Simulation summary

the gas-phase protolysis TiH2Cl2 + H2 → TiH3Cl + HCl; collision-limit rate theory on CCSD(T)//ωB97X-D3(BJ) (remark: the same calculation in ωB97M-V missed its lab check on rates; no saddle was found, and the real rate may be far lower); log10 of an upper bound on the rate constant in cm³ molecule⁻¹ s⁻¹ (100 °C, high-pressure limit): -36.8; log10 of an upper bound on the rate constant in cm³ molecule⁻¹ s⁻¹ (200 °C, high-pressure limit): -30.8; log10 of an upper bound on the rate constant in cm³ molecule⁻¹ s⁻¹ (300 °C, high-pressure limit): -26.8; log10 of an upper bound on the rate constant in cm³ molecule⁻¹ s⁻¹ (400 °C, high-pressure limit): -24.0
a-GaZnO (Ga:Zn = 2:1), O atom (bonded to 2 Ga and 2 Zn; to 1 Ga and 2 Zn without the defect; 3.30 Å from the defect) at an O vacancy (charge 0; the missing O was bonded to 3 Ga; nearest metals Ga at 1.3 Å, Ga at 1.8 Å, Ga at 2.9 Å, Zn at 3.4 Å and Ga at 3.5 Å); LAK on r²SCAN geometries (remark: such values missed their lab check; a learned potential made the glass; includes a lasting rearrangement of the glass; the sign means little, as η is near 1); quadrupole coupling C_Q of ¹⁷O: 1.47 MHz
gas-phase dissociative electron attachment e⁻ + Co(NH2)(iPr-amd) → Co(iPr-amd)⁻ + NH2, iPr-amd: N,N'-diisopropylacetamidinato; B2GP-PLYP-D3(BJ)//ωB97X-D3(BJ) (remark: not checked against measurements; a ground state's spin is unsure); thermochemical threshold energy at 0 K: 3.38 eV
gas-phase ZrCl3(hfac) → ZrCl3 + hfac, hfac: hexafluoroacetylacetonato; PBE0-D3(BJ)//ωB97X-D3(BJ) (remark: not checked against measurements); bond dissociation energy at 0 K: 5.01 eV
hawleyite (cadmium monosulfide), Be substitutional on Cd; r2SCAN; Bader charge of the Be atom (defect charge 0): 1.68 e
tetragonal strontium titanium trioxide, Co substitutional on Ti, charge +1, spin 1, about C1 symmetry, nucleus: Sr with 12 O at 2.66 to 2.87 Å, 3.33 Å from the atom with the most spin, mean of 3 alike; DD-PBE0 on HSE06 geometries (remark: a lower, rearranged state exists; some of the distortion may be the host's own; the isotropic part lacks core polarization); isotropic ⁸⁷Sr hyperfine coupling a: -0.91 MHz; axial ⁸⁷Sr hyperfine coupling b (A∥ = a + 2b): -0.28 MHz
O_2Ge≡Si• near the interface of SiO2 on Ge(001), 1.1 Å into the amorphous SiO2 from interface 2, total charge 0, reaction: Si• + NH3 → Si-NH2 + H; r²SCAN + transition-state theory with a kT/h prefactor (remark: one path at one site in one model; the bonds that change differ from those named; the released atom ends up bonded, not free; the products have a lower arrangement; not checked against measurements); log10 of the zero-point-corrected reverse rate per second (at 125 °C): 9.6; log10 of the zero-point-corrected reverse rate per second (at 400 °C): 11.2
In-Ga-Zn oxide (amorphous, 10:1:1 metal atomic ratio), In atom (bonded to 5 O; 3.89 Å from the defect) at an O vacancy (charge +2; the missing O was bonded to 2 In and 1 Zn; nearest metals Zn at 1.7 Å, In at 2.5 Å, In at 2.6 Å, In at 3.4 Å and In at 3.5 Å); HSE06 on r²SCAN geometries (remark: such values missed their lab check, which had only other elements; a learned potential made the glass); quadrupole coupling C_Q of ¹¹⁵In: 276 MHz
Ni(Me-amd)2 adsorbed on Al-terminated NiAl(100), Me-amd: N,N'-dimethylacetamidinate; detailed balance with unit sticking on RPBE//rev-vdW-DF2 (remark: the same calculation in rev-vdW-DF2 missed its lab check on binding energies; some starts fell apart, so it may be short-lived); log10 of the desorption rate constant in s⁻¹ (200 °C): -15.0; log10 of the desorption rate constant in s⁻¹ (300 °C): -8.3; log10 of the desorption rate constant in s⁻¹ (400 °C): -3.6
dititanium nitride (Ti2N) [P42/mnm, No. 136], rhodium impurity atoms dissolved, rich limits set by the pure elements or spontaneous vacancies, ignoring other compounds; PBEsol on r²SCAN geometries (remark: the same calculation in r2SCAN missed its lab check); equilibrium activation energy of diffusion by Ti vacancies, from its most stable site (Ti-rich): 5.85 eV; equilibrium activation energy of diffusion by Ti vacancies, from its most stable site (N-rich): 3.64 eV
surface step CH3OH* → CH3* + OH* on Ir (211) precovered by 1.6 (EtCp) per nm², 1.82 nm² cell; r²SCAN+rVV10//rev-vdW-DF2 (remark: the same calculation in rev-vdW-DF2 missed its lab check on clean surfaces' barriers); activation barrier from the adsorbed reactant: 1.51 eV; reverse activation barrier from the separately adsorbed products: 2.86 eV; energy of the transition state relative to the gas-phase reactant: 0.56 eV
In-Ga-Zn oxide (amorphous, 3:1:1 metal atomic ratio), Zn atom (bonded to 5 O; 2.59 Å from the defect) at interstitial H (charge -1; as a hydroxyl; nearest metals In at 2.3 Å, Zn at 2.3 Å, Zn at 2.6 Å, In at 2.7 Å and In at 2.8 Å); LAK on r²SCAN geometries (remark: such values missed their lab check; a learned potential made the glass; it may ionize in a larger cell; metals trap two of the electrons, and in HSE06 such forms are almost never as stable as charge +1); quadrupole coupling C_Q of ⁶⁷Zn: -19.6 MHz